Simulation summary

We ran DFT (r2SCAN) on Tb2SiO4Se in Pbcm, #57 and found that its minimum Si–O interatomic distance is 1.63 Å, its minimum Tb–O interatomic distance is 2.36 Å and its minimum Tb–Se interatomic distance is 2.89 Å.
We ran r²SCAN+U on CoTi(SO4)3 in Cc and found that its average atomic basin volume of cobalt from Bader analysis is 9.4 Å^3, its average atomic basin volume of titanium from Bader analysis is 6.9 Å^3, its average atomic basin volume of sulfur from Bader analysis is 3.4 Å^3 and its average atomic basin volume of oxygen from Bader analysis is 15.6 Å^3.
When AgSBr3 in P-1, #2 is calculated with r²SCAN+rVV10, the V_zz(Ag) is 4.78 ×10²¹ V/m², the η of the EFG at Ag is 0.26, the V_zz(S) is -17.8 ×10²¹ V/m², the η of the EFG at S is 0.75, the absolute value of eQV_zz/h at the sulfur nucleus is 29.9 MHz and the max. NQR freq. (S) is 16.3 MHz.
When LaMg4Ga2 in Cmmm is calculated with DFT (r2SCAN), the CIE L* is 83, the a* (CIELAB colour) is 3, the b* value is -2 and the chroma C* is 4.